Computed values

Q: What does HSE06 give for germanium on the aluminum site next to zirconium on the aluminum site (Ge_Al–Zr_Al) in wurtzite AlN (P63mc) (spin-1/2 center with charge -1, near-Cs symmetry)?
A: The net spin on all the Al atoms is 0.15 electrons, the net spin on all the Ge atoms is 0.13 electrons, the net spin on all the N atoms is 0.25 electrons and the net spin on all the Zr atoms is 0.48 electrons.